1. Ag2O3 (Fdd2), Pd substituting for Ag, 1 in 12: DFT-PBEsol ΔE<sub>sub</sub> -0.46 eV
2. IrLi<sub>2</sub>Mg (P-43m), calcium on the magnesium site (Ca<sub>Mg</sub>) (next to 4 Ir, 4 Li and 6 Mg), 1 in every 8 substituted: DFT-PBEsol ΔE<sub>sub</sub> 0.41 eV
3. Cd6HgSe3Te4 (Imm2), Sb substituting for Te (site 1 of 4), 1 in 8: DFT (LDA) (remark: doubtful: it includes the strain energy of another functional's geometry) ΔE<sub>sub</sub> 1.51 eV
4. Pd7ZnAs2Te2 (I4/mmm), Al substituting for As, 1 in 4: DFT-PBEsol ΔE<sub>sub</sub> 0.33 eV
5. B<sub>2</sub>Ga<sub>2</sub>P<sub>3</sub>Sb (P1), tellurium on the phosphorus site (Te<sub>P</sub>) (site 2 of 6), 1 in every 12 substituted: MACE-MPA-0 (machine-learned potential) ΔE<sub>sub</sub> 0.90 eV
6. Sb<sub>4</sub>Te<sub>7</sub>Y (P-3m1), niobium on the antimony site (Nb<sub>Sb</sub>) (6-fold site), 1 in every 12 substituted: PET-OMat-S (machine-learned potential) (remark: doubtful: it includes the strain energy of another functional's geometry) ΔE<sub>sub</sub> 0.20 eV
7. AsGa<sub>3</sub>InP<sub>3</sub> (R3m), silicon on the arsenic site (Si<sub>As</sub>), 1 in every 4 substituted: mBEEF (remark: doubtful: it includes the strain energy of another functional's geometry) ΔE<sub>sub</sub> 1.46 eV
8. Cs2AsBr5 (I4mm), barium incorporated on the cesium sublattice (Ba_{Cs}), substitution level 1/8: r2SCAN+SOC (remark: doubtful: it includes the strain energy of another functional's geometry) ΔE<sub>sub</sub> -0.62 eV
9. Al<sub>4</sub>As<sub>6</sub>BIn (P3m1), titanium on the indium site (Ti<sub>In</sub>), 1 in every 4 substituted: DFT-PBEsol (remark: doubtful: it includes the strain energy of another functional's geometry) ΔE<sub>sub</sub> -0.31 eV
10. Ge<sub>3</sub>Sc<sub>4</sub> (I-43d), indium on the germanium site (In<sub>Ge</sub>), 1 in every 12 substituted: DFT-PBEsol ΔE<sub>sub</sub> 1.59 eV
11. Sn2OF5 (C2/m), Cl substituting for O, 1 in 4: SOGGA (remark: doubtful: it includes the strain energy of another functional's geometry) ΔE<sub>sub</sub> 3.25 eV
12. D019 Fe3Sn (P63/mmc), In substituting for Fe, 1 in 18: hybrid DFT (HSE06) (remark: doubtful: it includes the strain energy of another functional's geometry) ΔE<sub>sub</sub> 0.75 eV
13. BaClO<sub>3</sub>V (Pnma), nitrogen on the oxygen site (N<sub>O</sub>) (2-fold site), 1 in every 24 substituted: DFT (r2SCAN) ΔE<sub>sub</sub> 5.06 eV
14. MgHg2Zn3Te6 (P3m1), In substituting for Hg (site 2 of 2), 1 in 8: SCAN+rVV10 (remark: doubtful: it includes the strain energy of another functional's geometry) ΔE<sub>sub</sub> 0.24 eV
15. AgGaSc (P31m), copper on the silver site (Cu<sub>Ag</sub>) (next to 3 Ga and 6 Sc), 1 in every 9 substituted: BEEF-vdW ΔE<sub>sub</sub> -0.23 eV
16. epsilon-Al<sub>8</sub>Fe<sub>5</sub>, tin on the aluminum site (Sn<sub>Al</sub>) (11-fold site), 1 in every 16 substituted: MACE-MPA-0 (machine-learned potential) ΔE<sub>sub</sub> 1.11 eV